DFT results

When H_i defect in amorphous Ga-Zn oxide, cation ratio Ga:Zn = 1:2 is calculated with DD-PBE0 (remark: a learned potential made the glass; the activation energy is too high, to judge by measurements), the standard deviation over samples of the long-range migration barrier from the deepest site, charge +1 is 0.14 eV.
We ran r2SCAN meta-GGA on interstitial hydrogen in amorphous InGaZnO4 quenched at 3 K/ps (remark: a learned potential made the glass; the activation energy is too high, to judge by measurements) and found that its standard deviation over samples of the long-range migration barrier from the deepest site, charge +1 is 0.15 eV.
When H_i defect in amorphous In-Zn oxide, cation ratio In:Zn = 1:1 is calculated with r2SCAN meta-GGA (remark: a learned potential made the glass; the activation energy is too high, to judge by measurements), the standard deviation over samples of the long-range migration barrier from the deepest site, charge +1 is 0.15 eV.
When hydrogen interstitial defect in amorphous In-Ga-Zn oxide of metal composition In:Ga:Zn = 2:2:1 is calculated with HSE06 (relaxed in HSE06) (remark: a learned potential made the glass; the activation energy is too high, to judge by measurements), the standard deviation over samples of the long-range migration barrier from the deepest site, charge +1 is 0.12 eV.
We ran DD-PBE0 on oxygen vacancy in 1:3:6 amorphous In-Ga-Zn oxide (In:Ga:Zn cation ratio) (remark: a learned potential made the glass; not checked against measurements) and found that its standard deviation over samples of the long-range migration barrier from the deepest site, charge +2 is 0.34 eV.
We ran HISS on oxygen vacancy in 1:3:2 amorphous In-Ga-Zn oxide (In:Ga:Zn cation ratio) (remark: a learned potential made the glass; not checked against measurements) and found that its standard deviation over samples of the long-range migration barrier from the deepest site, charge +2 is 0.28 eV.
We ran HISS on oxygen vacancy in amorphous Ga2O3 (remark: a learned potential made the glass; not checked against measurements) and found that its standard deviation over samples of the long-range migration barrier from the deepest site, charge +2 is 0.31 eV.
When hydrogen interstitial defect in amorphous In-Ga-Zn oxide of metal composition In:Ga:Zn = 10:1:1 is calculated with HSE06 (relaxed in HSE06) (remark: a learned potential made the glass; the activation energy is too high, to judge by measurements), the standard deviation over samples of the long-range migration barrier from the deepest site, charge +1 is 0.17 eV.